Computed values

* O_i near the interfaces of HfO₂ with a SiO₂ interlayer on Si(110), d = 1.1 Å into a-SiO₂ from interface #1, Si(110) (upper face)/SiO₂, CN = 2 (to Si) for q = 0, CN = 2 (to Si) for q = -2: DFT-HSE06 (remark: one site in one model; its rebonding leaves an atom further out short of a bond; this method missed its lab check) isotropic Si-29 hyperfine coupling of the atom with the most spin (charge state -1) -248.2 MHz
* O-on-C substitutional center near the interface of SiO₂ with the polar basal planes of 4H-SiC, depth 0.1 Å in a-SiO₂ from interface 2 with the C face (000-1) of 4H-SiC, site with 4 Si neighbours: DFT-HSE06 (remark: one site in one model; this method missed its lab check) isotropic Si-29 hyperfine coupling of the atom with the most spin (charge state +1) -358.1 MHz